PBEsol run on Co2 Ni2 Pt1, film, in (001) orientation,, thickness ≈ 8 Å, indexed as {110} in the underlying tetragonal cell, Mn substituted for the outermost Co finished: average nearest-neighbour interatomic distance = 2.445 Å, thickness d from the bottommost to the topmost atom = 7.271 Å, distance from a substituted site to the nearest host atom in the film = 2.447 Å
HSE06 run on cesium tetrafluoroantimonate (CsSbF4) (C2), (100) face, 7.5 Å thick film finished: average nearest-neighbour interatomic distance = 2.143 Å, film thickness (nucleus to nucleus) = 6.198 Å, minimum nearest-neighbour distance = 1.929 Å
PBEsol run on Co3 Ni2 Pt3(100) (Immm), 5.4 Å thick film finished: average nearest-neighbour interatomic distance = 2.500 Å, film thickness (nucleus to nucleus) = 3.563 Å, minimum nearest-neighbour distance = 2.461 Å
r2SCAN run on Au1 In1 Zr1(110) (F-43m), 6.8 Å thick film finished: average nearest-neighbour interatomic distance = 2.771 Å, film thickness (nucleus to nucleus) = 4.683 Å, minimum nearest-neighbour distance = 2.740 Å
r2SCAN run on Cd1 Hg2 Se2 Te1(100) (Cmc21), 19.8 Å thick film finished: average nearest-neighbour interatomic distance = 2.669 Å, film thickness (nucleus to nucleus) = 18.04 Å, minimum nearest-neighbour distance = 2.561 Å
r²SCAN+D3(BJ) run on bulk Janus 2H-MoSSe, two-dimensional crystal, thickness 1 layer finished: average nearest-neighbour interatomic distance = 2.447 Å, thickness d from the bottommost to the topmost atom = 3.214 Å, lattice parameter a = 3.237 Å
r2SCAN run on Au4 Pd3 Y1(100) (Immm), 9.9 Å thick film finished: average nearest-neighbour interatomic distance = 2.821 Å, film thickness (nucleus to nucleus) = 8.074 Å, minimum nearest-neighbour distance = 2.774 Å
PBEsol run on Mg2 Mn1 Pd3(10-10) (P-3m1), 3.8 Å thick film (remark: not the ground state) finished: average nearest-neighbour interatomic distance = 2.547 Å, film thickness (nucleus to nucleus) = 2.937 Å, minimum nearest-neighbour distance = 2.463 Å
r2SCAN run on AgInSn3 (C2/m), (110) surface, 12.7 Å film finished: average nearest-neighbour interatomic distance = 2.872 Å, film thickness (nucleus to nucleus) = 11.27 Å, minimum nearest-neighbour distance = 2.796 Å
r2SCAN run on L12 MgPt3(111), 9.0 Å thick film finished: average nearest-neighbour interatomic distance = 2.741 Å, film thickness (nucleus to nucleus) = 7.066 Å, minimum nearest-neighbour distance = 2.727 Å
r2SCAN run on Ga1 O1 Zr3(100) (Cmcm), 5.2 Å thick film finished: average nearest-neighbour interatomic distance = 2.324 Å, film thickness (nucleus to nucleus) = 3.833 Å, minimum nearest-neighbour distance = 2.191 Å
r2SCAN run on Mo5 Nb1 W6(001) (Immm), 13.4 Å thick film finished: average nearest-neighbour interatomic distance = 2.691 Å, film thickness (nucleus to nucleus) = 11.13 Å, minimum nearest-neighbour distance = 2.646 Å
r2SCAN run on Ge2 Si2 Ta1 W1(110) (P4/mmm), 4.6 Å thick film finished: average nearest-neighbour interatomic distance = 2.564 Å, film thickness (nucleus to nucleus) = 2.810 Å, minimum nearest-neighbour distance = 2.518 Å
r2SCAN run on Ca1 In2 Ir1(001) (Cmcm), 8.0 Å thick film finished: average nearest-neighbour interatomic distance = 2.766 Å, film thickness (nucleus to nucleus) = 7.031 Å, minimum nearest-neighbour distance = 2.671 Å
r2SCAN run on Fe1 P4 Ru1(110) (P2/m), 9.7 Å thick film finished: average nearest-neighbour interatomic distance = 2.218 Å, film thickness (nucleus to nucleus) = 8.027 Å, minimum nearest-neighbour distance = 2.139 Å
r2SCAN run on Pb4 S1 Se4 Sn1(010) (C2/m), 6.4 Å thick film finished: average nearest-neighbour interatomic distance = 2.825 Å, film thickness (nucleus to nucleus) = 4.263 Å, minimum nearest-neighbour distance = 2.698 Å
r2SCAN run on Mg2 Rh1 Sr1(11-20) (R3m), 9.2 Å thick film finished: average nearest-neighbour interatomic distance = 2.721 Å, film thickness (nucleus to nucleus) = 7.131 Å, minimum nearest-neighbour distance = 2.535 Å
r2SCAN run on Ag1 Al1 Ga2 La1(100) (I-4m2), 8.5 Å thick film finished: average nearest-neighbour interatomic distance = 2.687 Å, film thickness (nucleus to nucleus) = 6.673 Å, minimum nearest-neighbour distance = 2.497 Å
r2SCAN run on Hf1 Rh1 Sc1 Zn1(110) (P4mm), 4.6 Å thick film finished: average nearest-neighbour interatomic distance = 2.644 Å, film thickness (nucleus to nucleus) = 2.409 Å, minimum nearest-neighbour distance = 2.535 Å
r2SCAN run on Ga1 Ru3 Ti2(10-10) (P-3m1), 3.7 Å thick film finished: average nearest-neighbour interatomic distance = 2.467 Å, film thickness (nucleus to nucleus) = 2.545 Å, minimum nearest-neighbour distance = 2.302 Å
r²SCAN+D3(BJ) run on ZrSnSe4 (C2/m), sheet, 2 layers finished: average nearest-neighbour interatomic distance = 2.688 Å, thickness d from the bottommost to the topmost atom = 9.406 Å, average layer-to-layer distance = 6.248 Å
r2SCAN run on Au1 Ba1 Sb1 Se3(010) (P21/m), 4.1 Å thick film finished: average nearest-neighbour interatomic distance = 2.611 Å, film thickness (nucleus to nucleus) = 3.547 Å, minimum nearest-neighbour distance = 2.452 Å
r2SCAN run on yttrium hexaboride (YB6) (Pm-3m), (110) face, 14.4 Å thick film finished: average nearest-neighbour interatomic distance = 1.829 Å, film thickness (nucleus to nucleus) = 13.31 Å, minimum nearest-neighbour distance = 1.627 Å
r2SCAN run on Al3 Co1 Cu1 Rh1(010) (Amm2), 4.1 Å thick film finished: average nearest-neighbour interatomic distance = 2.474 Å, film thickness (nucleus to nucleus) = 2.466 Å, minimum nearest-neighbour distance = 2.414 Å